DFT results

ZrHf2C2N in P-3m1, No. 164 by rev-vdW-DF2 => density of states within about 0.4 eV of the Fermi energy 0.160 states/eV per atom
Ga3ZnLa in I4mm, No. 107, neutral point defect Ga_Zn, 25-atom supercell by GGA-PBEsol => density of states within about 0.4 eV of the Fermi energy 0.292 states/eV per atom
In2RuHf6 in P-62m, No. 189, point defect Ga_In, 1-in-6 replacement by BEEF-vdW => density of states within about 0.4 eV of the Fermi energy 1.038 states/eV per atom
WNb2ZrS8 in Pmm2, No. 25 by r2SCAN+D3(BJ) => density of states within about 0.4 eV of the Fermi energy 0.489 states/eV per atom
AgSr2GeSi2 in Fmmm, No. 69, neutral point defect V_Sr (next to 2 Ag, 2 Ge and 8 Si), 24-atom supercell by HISS => density of states within about 0.4 eV of the Fermi energy 0.258 states/eV per atom
Hf6CN5 in Cmmm, No. 65 by GGA-PBEsol => density of states within about 0.4 eV of the Fermi energy 0.262 states/eV per atom, arithmetic mean of the Voigt and Reuss shear moduli 176.3 GPa, Young's modulus (Voigt–Reuss–Hill average) 436.9 GPa, isotropic Poisson ratio (VRH) 0.239, longitudinal wave speed c_L in a polycrystal 6.099 km/s, transverse acoustic velocity v_T in polycrystalline form 3.572 km/s
In3ZrSc12 in P4/mmm, No. 123, point defect Ga_In (site 2 of 2), 1-in-6 replacement by r2SCAN+D3(BJ)-ATM => density of states within about 0.4 eV of the Fermi energy 1.323 states/eV per atom
fluorite-type platinum dialuminide in Fm-3m, No. 225, point defect Au_Al, 1-in-16 replacement by HSE => density of states within about 0.4 eV of the Fermi energy 0.337 states/eV per atom